## hydroxylated rutile SnO2(110), with 4.7 terminal OH and 4.7 bridging OH per nm², reaction O-H* + InMe3 → O-InMe2* + CH4 (first ligand exchange), 1.29 nm² cell
HSE06-D3(BJ)//r2SCAN+rVV10 results
remark: not checked against measurements; other bonds change too; sensitive to the slab's thickness
overall reaction energy, from separated reactants to separated products: -2.19 eV
reaction energy excluding product desorption (separated reactants to adsorbed products): -2.38 eV
energy of desorption of the gaseous product: 0.20 eV